{"compound": "cubic Co₂GaGe", "space_group": "Fm3̄m", "method": "PBEsol", "cell length a [Å]": 5.734, "ρ_calc [g cm⁻³]": 9.168, "average distance from each atom to its closest neighbor [Å]": 2.483, "average nearest-neighbor distance around Co (CN = 8) [Å]": 2.483}
{"compound": "trigonal V₄C₂SnGe", "space_group": "P3̄m1", "system": "superlattice period 2 + 2", "method": "r²SCAN", "average volume per atom [Å³ per atom]": 12.6}
{"compound": "tetragonal Zr₄Mn", "space_group": "I4/m", "method": "BEEF-vdW", "formation energy per atom [eV per atom]": -0.04}
{"compound": "monoclinic BaSrPb₄", "space_group": "P2/m", "system": "superlattice period 1 + 1", "method": "r²SCAN", "bulk modulus B [GPa]": 33}
{"compound": "tetragonal Ti₂TaMoCu₂", "space_group": "P4mm", "system": "superlattice period 1 + 1", "method": "r²SCAN", "average volume per atom [Å³ per atom]": 15.0}
{"compound": "tetragonal Sr₂MgZnP₂F₂", "space_group": "P4̄m2", "system": "superlattice period 1 + 1", "method": "PBEsol", "average volume per atom [Å³ per atom]": 18.5}
{"compound": "orthorhombic ZnCdAs₄", "space_group": "P222₁", "system": "superlattice period 2 + 2", "method": "optB88-vdW", "remark": "doubtful: the gap is so narrow that the bands may be crossed or inverted", "calculated E_gap [eV]": 0.12}
{"compound": "MgAuB4", "space_group": "P6/mmm", "system": "1 + 1 superlattice", "method": "TPSS", "density of states N(E) averaged over approximately E_F ± 0.4 eV [states/eV per atom]": 0.270}
{"compound": "TiRu3Al2", "space_group": "Cmmm", "method": "PET-MAD-S 1.6 (machine-learned potential)", "formation energy per atom [eV per atom]": -0.78}
{"compound": "AgIn3SbAsSe2", "space_group": "Pmm2", "system": "1 + 1 superlattice", "method": "PET-OMAD-S (machine-learned potential)", "formation energy per atom [eV per atom]": -0.23}
{"compound": "cubic Ag₄SbBi", "space_group": "F4̄3m", "method": "PBEsol", "density of states N(E) averaged over approximately E_F ± 0.4 eV [states/eV per atom]": 0.354}
{"compound": "cubic Rh₃Sn", "space_group": "Pm3̄m", "method": "PBEsol+DMFT", "calculated E_gap [eV]": 0.00}
{"compound": "cubic Mn₂FeGe", "space_group": "F4̄3m", "method": "PBEsol", "remark": "doubtful", "formation energy per atom [eV per atom]": -0.18}
{"compound": "SnZnS₂", "system": "nanosheet", "method": "LDA", "remark": "doubtful", "ionization potential (IP) [eV]": 4.52}
{"compound": "CaMgPN3", "space_group": "Cm", "system": "2 + 2 superlattice", "method": "HSE06", "threshold energy for strong absorption (10 per micrometer) [eV]": 5.401, "reflectance R at λ = 589 nm [%]": 11.74, "real refractive index (589 nm)": 2.043, "k at 589 nm": 0.000, "real refractive index (193 nm)": 2.537, "k at 193 nm": 0.589}
{"compound": "orthorhombic Pd₅Ru", "space_group": "Cmmm", "method": "revTPSS", "density of states N(E) averaged over approximately E_F ± 0.4 eV [states/eV per atom]": 1.549}